Simulation summary

The (10-10) surface of Cr2GaC MAX phase (P63/mmc) (4.9 Å film) was studied in MACE-MPA-0 (machine-learned potential), where its surface energy σ equals 2.4 J m⁻².
CaFe2P2 (I4/mmm) was studied in PBEsol, where its DOS within ~0.2 eV of EF equals 0.410 states/eV per atom.
Within MACE-MPA-0 (machine-learned potential), the (11-20) surface of ScInO3 (scandium indium oxide) (R3c, rhombohedral) (5.4 Å thin film) is found to have a surface energy σ of 1.3 J m⁻².
The (11-20) surface of ZnSnN2 (zinc tin nitride) (P3m1, trigonal) (6.8 Å thin film) was studied in HSE06, where its calculated direct gap Eg,dir equals 0.799 eV.
A neutral K interstitial in KNaH2S2 (Pm) (36-atom cell) was studied in r2SCAN, where its calculated widest gap in the density of states around EF equals 3.473 eV and its calculated energy separation between the highest filled and lowest empty states equals 0.000 eV.
Sb substituting for Te (site 2 of 4) in In3Ga3Se2Te4 (Cm) (1 in 12) was studied in PET-OMAD-S+D3(BJ) (machine-learned potential), where its substitutional energy equals 0.8 eV.
Within HSE06@PBE, the (100) surface of orthorhombic ZnSb (Pbca, orthorhombic) (9.4 Å thin film) is found to have a calculated electronic band gap of 1.3 eV. Experiment gives bulk ZnSb (Pbca) a band gap of 0.56 eV.
Within r2SCAN+rVV10, a two-dimensional structure of Hf3SnSe2S6 (C2/m, monoclinic) (1 ML) is found to have a valence band maximum below the vacuum level of 6.6 eV.